Simulation summary

We ran DD-PBE0 on N_O in amorphous In-Ga-Zn-O (In:Ga:Zn = 10:1:1) (at an O site originally bonded to Zn at 1.97 Å, In at 2.13 Å, Ga at 2.15 Å, In at 2.21 Å) (remark: a learned potential made the glass; not checked against measurements, and a related check on crystals missed; a single hole may be bound too weakly; one site in one model) and found that its correlation energy U is 0.31 eV.
When self-trapped holes (a peroxide at charge +2) in amorphous In-Zn oxide (In:Zn = 1:2) (on atoms within a few Å of an O site at the top of the valence band, originally bonded to Zn at 1.89 Å, Zn at 2.00 Å, In at 2.17 Å, In at 2.51 Å) is calculated with HSE06 (remark: a learned potential made the glass; not checked against measurements, and a related check on crystals missed; a single hole may be bound too weakly; one site in one model; includes a lasting rearrangement of the glass), the correlation energy U is -0.59 eV.
When oxygen interstitial (O_i) in amorphous In-Ga oxide with In:Ga = 3:1 (at a site where it rests at charge 0 as a peroxide ion, with O bonded to Ga at 1.90 Å, In at 2.24 Å, In at 2.45 Å, and O bonded to In at 2.18 Å, In at 2.28 Å) is calculated with r2SCAN (remark: a learned potential made the glass; not checked against measurements, and a related check on crystals missed; a single hole may be bound too weakly; one site in one model), the correlation energy U is -0.72 eV.
We ran HSE06 (relaxed in HSE06) on the N dopant at the O site of amorphous In-Ga-O with cation ratio In:Ga = 1:2 (at an O site originally bonded to Ga at 1.88 Å, Ga at 1.91 Å, Ga at 1.95 Å) (remark: a learned potential made the glass; not checked against measurements, and a related check on crystals missed; one site in one model) and found that its correlation energy U is -0.02 eV.
When interstitial H near the Si3N4/GaN interfaces on both polar faces (2.5 Å into the amorphous Si3N4 from interface 2, the N face, (000-1), of GaN against Si3N4, bonded to 1 N at charge +1, bonded to 1 Si at charge -1) is calculated with r2SCAN (remark: one site in one model; the H stays a proton, with its electrons on the stack's own atoms; its depth differs with its charge; the same calculation in HSE06 missed its lab check), the U_eff (q = 0) is -1.48 eV.
We ran r2SCAN on interstitial hydrogen close to the interface between pseudomorphic Al0.25Ga0.75N and GaN(0001) (2.7 Å into the GaN from interface 1, the Ga face, (0001), of GaN against Al0.25Ga0.75N, bonded to 1 Ga + 1 N at charge +1, bonded to 3 Ga at charge -1) (remark: one site in one model; the same calculation in HSE06 missed its lab check) and found that its U_eff (q = 0) is -1.50 eV.
We ran TASK on a Si dangling bond (backed by three Si, a centre of the Pb family) near the interface of nitrided SiO2/Si(001) (1.0 Å into the Si from interface 1) (remark: one site in one model; the same calculation in HSE06 failed its lab check) and found that its U_eff (q = 0) is 1.33 eV.
We ran HISS on near-interfacial V_O in an amorphous Al2O3/SiO2 bilayer, both layers amorphous (4.4 Å into the amorphous Al2O3 from interface 1, at a site bonded to 3 Al) (remark: one site in one model; includes a wider rearrangement of the stack; the same calculation in HSE06 missed its lab check) and found that its U_eff (q = 0) is 2.02 eV.
We ran r2SCAN on amorphous indium zinc oxide (In:Zn = 2:1) with self-trapped holes forming a peroxide defect of charge +2 (on atoms within a few Å of an O site at the top of the valence band, originally bonded to Zn at 1.90 Å, Zn at 2.06 Å, In at 2.19 Å, In at 2.34 Å) (remark: a learned potential made the glass; not checked against measurements, and a related check on crystals missed; a single hole may be bound too weakly; one site in one model; the holes would rather be in the valence band) and found that its correlation energy U is -0.24 eV.
We ran TASK on an interstitial H defect in the near-interface region of a SiO2/4H-SiC(1-100) stack (5.6 Å into the amorphous SiO2 from interface 2, bonded to 1 O at charge +1, bonded to 1 Si at charge -1) (remark: one site in one model; the H stays a proton, with its electrons on the stack's own atoms; the same calculation in HSE06 missed its lab check) and found that its U_eff (q = 0) is -0.86 eV.
We ran DD-PBE0 on N_O in amorphous In-Ga-Zn-O (In:Ga:Zn = 2:1:3) (at an O site originally bonded to Ga at 1.86 Å, Zn at 1.99 Å, Zn at 2.07 Å, In at 2.24 Å) (remark: a learned potential made the glass; not checked against measurements, and a related check on crystals missed; a single hole may be bound too weakly; one site in one model) and found that its correlation energy U is -0.59 eV.
We ran HSE06 on interstitial H near the interface of amorphous ZrO2 on amorphous SiO2 (0.8 Å into the amorphous SiO2 from interface 1, bonded to 1 O at charge +1, bonded to 1 Zr at charge -1) (remark: one site in one model; includes a wider rearrangement of the stack; the H stays a proton, with its electrons on the stack's own atoms; not converged with the cell's size; its depth differs with its charge; this method missed its lab check) and found that its U_eff (q = 0) is -2.00 eV.
We ran TASK on an O vacancy near the interface of amorphous HfO2 on amorphous InGaZn4O7 (5.5 Å into the amorphous InGaZn4O7 from interface 1, at a site bonded to 1 In + 3 Zn) (remark: one site in one model; a nearby site is lower; a lower state of another sort isn't counted; not converged with the cell's size; a lower structure may be missing; the same calculation in HSE06 missed its lab check) and found that its U_eff (q = +1) is -0.89 eV.
When a regular Si atom (as a self-trapping site) near the interface of monoclinic HfO2(001) on amorphous SiO2 (0.6 Å into the amorphous SiO2 from interface 1, at a site bonded to 4 O) is calculated with HSE06 (remark: one site in one model; the carrier is trapped on other atoms nearby; this method missed its lab check), the U_eff (q = +1) is -0.35 eV and the U_eff (q = 0) is 4.71 eV.
When N on O's site in amorphous In-Ga-Zn oxide (In:Ga:Zn = 3:1:2) (at an O site originally bonded to In at 2.08 Å, In at 2.09 Å, In at 2.12 Å) is calculated with r2SCAN (remark: a learned potential made the glass; not checked against measurements, and a related check on crystals missed; a single hole may be bound too weakly; one site in one model; in a larger cell the conduction band may take its electrons), the correlation energy U is 0.89 eV.
We ran TASK on oxygen vacancy near the HfO2/Si(001) interface (6.5 Å into the amorphous HfO2 from interface 1, the upper (001) face of Si against HfO2, at a site bonded to 3 Hf) (remark: one site in one model; a lower structure may be missing; the same calculation in HSE06 missed its lab check) and found that its U_eff (q = +1) is 0.57 eV.
We ran r2SCAN on an interstitial O2 molecule in amorphous In-Ga-Zn oxide (In:Ga:Zn = 1:4:1) (at a site beside a void where it rests at charge 0 as a triplet O2 molecule, with O bonded to no metal, and O bonded to no metal) (remark: a learned potential made the glass; not checked against measurements, and a related check on crystals missed; one site in one model) and found that its correlation energy U is 0.19 eV.
We ran DD-PBE0 on the O-site N dopant in a-In2O3 (at an O site originally bonded to In at 2.07 Å, In at 2.08 Å, In at 2.14 Å) (remark: a learned potential made the glass; not checked against measurements, and a related check on crystals missed; a single hole may be bound too weakly; one site in one model) and found that its correlation energy U is 0.56 eV.
When H interstitial near the interface of SiO2 and Si0.75Ge0.25(110) strained to Si (0.1 Å into the Si0.75Ge0.25 from interface 2, bonded to 2 Si at charge +1, bonded to 1 Si at charge -1) is calculated with HSE06 (remark: one site in one model; its depth differs with its charge; this method missed its lab check), the U_eff (q = 0) is -0.41 eV.
When O interstitial near the amorphous Al2O3/amorphous InGa3Zn2O8 interface (2.9 Å into the amorphous Al2O3 from interface 2, bonded to 2 O at charge +2, bonded to 3 Al at charge -2) is calculated with TASK (remark: one site in one model; the same calculation in HSE06 missed its lab check), the U_eff (q = +1) is 1.32 eV, the U_eff (q = 0) is 0.76 eV and the U_eff (q = -1) is 0.21 eV.
When interstitial H near the interface of amorphous HfO2 on monolayer WSe2 (0.4 Å into the monolayer WSe2 from interface 1, bonded to 1 O at charge +1, bonded to 1 Hf at charge -1) is calculated with HISS (remark: one site in one model; its depth differs with its charge; the same calculation in HSE06 missed its lab check), the U_eff (q = 0) is -3.06 eV.
When interstitial oxygen in amorphous InGaZnO4 (at a site where it rests at charge 0 as a peroxide ion, with O bonded to Ga at 1.91 Å, Ga at 2.08 Å, and O bonded to Zn at 2.00 Å, In at 2.17 Å) is calculated with HISS (remark: a learned potential made the glass; not checked against measurements, and a related check on crystals missed; a single hole may be bound too weakly; one site in one model; includes a lasting rearrangement of the glass; a lower form of another sort isn't counted), the correlation energy U is -1.11 eV.
When an interstitial O2 molecule in amorphous In-Ga-Zn oxide (In:Ga:Zn = 1:1:2) (at a site beside a void where it rests at charge 0 as a triplet O2 molecule, with O bonded to no metal, and O bonded to no metal) is calculated with DD-PBE0 (remark: a learned potential made the glass; not checked against measurements, and a related check on crystals missed; one site in one model; includes a lasting rearrangement of the glass), the correlation energy U is -0.43 eV.
When a vacant O site near the interface of SiO2 on both polar faces of GaN (5.9 Å into the amorphous SiO2 from interface 2, the N face, (000-1), of GaN against SiO2, at a site bonded to 2 Si) is calculated with HSE06 (remark: one site in one model; includes a wider rearrangement of the stack; not converged with the cell's size; this method missed its lab check), the U_eff (q = +1) is -0.84 eV.
When near-interfacial V_O in an amorphous HfO2/InGa3Zn2O8 bilayer, both layers amorphous (4.1 Å into the amorphous InGa3Zn2O8 from interface 1, at a site bonded to 1 Ga + 2 In) is calculated with TASK (remark: one site in one model; a nearby site is lower; a lower structure may be missing; the same calculation in HSE06 missed its lab check), the U_eff (q = +1) is -0.73 eV.
When N_O in amorphous In-Ga-Zn-O (In:Ga:Zn = 1:3:2) (at an O site originally bonded to Ga at 1.89 Å, Zn at 1.99 Å, Zn at 1.99 Å, Zn at 2.00 Å) is calculated with HSE06 (relaxed in HSE06) (remark: a learned potential made the glass; not checked against measurements, and a related check on crystals missed; one site in one model), the correlation energy U is -0.57 eV.
When N on O's site in amorphous Ga2O3 (at an O site originally bonded to Ga at 1.86 Å, Ga at 1.90 Å, Ga at 1.92 Å) is calculated with HSE06 (relaxed in HSE06) (remark: a learned potential made the glass; not checked against measurements, and a related check on crystals missed; one site in one model), the correlation energy U is -0.24 eV.
We ran HISS on a Si dangling bond (backed by two Ge and one O) near the interface of HfO2/SiO2 on Si0.75Ge0.25(001) strained to Si (0.4 Å into the Si0.75Ge0.25 from interface 4, the lower (001) face of Si0.75Ge0.25 against SiO2) (remark: one site in one model; the same calculation in HSE06 failed its lab check on Si and SiC) and found that its U_eff (q = 0) is 0.97 eV.
When the N dopant at the O site of amorphous Ga-Zn-O with cation ratio Ga:Zn = 5:1 (at an O site originally bonded to Ga at 1.81 Å, Ga at 1.87 Å, Ga at 1.96 Å) is calculated with HSE06 (relaxed in HSE06) (remark: a learned potential made the glass; not checked against measurements, and a related check on crystals missed; one site in one model), the correlation energy U is -0.02 eV.
We ran HSE06+D3(BJ) on V_O near the interface of amorphous HfO2 deposited on monolayer WS2 (3.2 Å into the amorphous HfO2 from interface 1, at a site bonded to 3 Hf) (remark: one site in one model; a lower structure may be missing; this method missed its lab check) and found that its U_eff (q = +1) is 0.96 eV.
When amorphous indium zinc oxide (In:Zn = 5:1) with self-trapped holes forming a peroxide defect of charge +2 (on atoms within a few Å of an O site at the top of the valence band, originally bonded to Zn at 1.90 Å, In at 2.09 Å, In at 2.22 Å) is calculated with r2SCAN (remark: a learned potential made the glass; not checked against measurements, and a related check on crystals missed; a single hole may be bound too weakly; one site in one model), the correlation energy U is -0.41 eV.
We ran HSE06 (relaxed in HSE06) on oxygen interstitial (O_i) in amorphous In-Ga oxide with In:Ga = 1:5 (at a site where it rests at charge 0 as a peroxide ion, with O bonded to Ga at 1.93 Å, Ga at 2.01 Å, and O bonded to Ga at 1.94 Å, Ga at 2.18 Å) (remark: a learned potential made the glass; not checked against measurements, and a related check on crystals missed; one site in one model) and found that its correlation energy U is -0.99 eV.